First-principles data

1. Gd-doped monoclinic HfO$_2$ (P21/c) with Gd on 6.25% of cation sites and charge-compensating vacancies on 1.56% of O sites, epitaxially strained to the (001) plane of the polar phase at -1% biaxial strain, in its own lowest-energy orientation, single Hf$_{30}$Gd$_2$O$_{63}$ SQS: r2SCAN+rVV10 mean Born effective charge of Gd 3.94 e, mean Born effective charge of Hf 5.11 e, mean Born effective charge of O -2.56 e